Computed values

The reaction O-H* + SiMe3(OMe) → O-SiMe2(OMe)* + CH4 (first ligand exchange) on α-cristobalite SiO2(101) with 4.9 single silanols per nm² (1.63 nm² cell) was studied in ωB97M-V//r2SCAN+rVV10 (remark: not checked against measurements), where its adsorption energy before reaction (negative if bound) equals -0.81 eV, its reaction energy with both reactants and products at infinite separation equals -1.87 eV, its reaction energy excluding product desorption (separated reactants to adsorbed products) equals -2.06 eV and its energy needed to release the adsorbed product into the gas phase equals 0.19 eV.
The reaction SiH2Cl2(g) → SiHCl2* + H* (dissociative adsorption) at neighbouring atoms of two dimers in one row (bare Si and bare Si) on otherwise H-covered Si(001)-2×1 (2.36 nm² cell) was studied in HSE06-D3(BJ)//r2SCAN+rVV10 (remark: not checked against measurements), where its adsorption energy before reaction (negative if bound) equals -0.58 eV and its E(product) − E(separated reactants) equals -2.78 eV.
The reaction Ge2H6(g) + H* → GeH3* + GeH4(g) (exchange with a surface group; the molecule's Ge atom gives one of its own H atoms to the leaving group, and takes the surface's) at a surface Si atom on H-terminated Si(001)-(2×1) with a subsurface Ge neighbour (one atom, just below the reaction site) (2.36 nm² cell) was studied in rev-vdW-DF2//r2SCAN+rVV10 (remark: not checked against measurements), where its adsorption energy before reaction (negative if bound) equals -0.35 eV, its reaction energy with both reactants and products at infinite separation equals -0.16 eV, its reaction energy excluding product desorption (separated reactants to adsorbed products) equals -0.31 eV and its energy needed to release the adsorbed product into the gas phase equals 0.14 eV.